amorphous InGaZnO4 with a low mass density of 4.75 g cm⁻³, Ga atom (bonded to 4 O; 3.57 Å from the defect) at an O vacancy holding one H (charge -1; as H on metal; the missing O was bonded to 2 In, 1 Ga and 1 Zn; nearest metals Ga at 1.7 Å, Zn at 2.6 Å, In at 2.6 Å, In at 3.0 Å and Zn at 3.4 Å) by HSE06 on r2SCAN geometries (remark: such values missed their lab check; a learned potential made the glass; it may ionize in a larger cell; metals trap two of the electrons, and in HSE06 such forms are almost never as stable as charge +1; includes a lasting rearrangement of the glass) → ⁷¹Ga quadrupolar coupling constant C_Q 20.0 MHz
amorphous-phase Ga2O3, Ga atom (bonded to 5 O; 2.05 Å from the defect) at an O vacancy (charge 0; the missing O was bonded to 3 Ga; nearest metals Ga at 1.5 Å, Ga at 1.7 Å, Ga at 2.0 Å, Ga at 2.8 Å and Ga at 3.1 Å) by LAK on r2SCAN geometries (remark: such values missed their lab check; a learned potential made the glass) → ⁷¹Ga quadrupolar coupling constant C_Q 6.9 MHz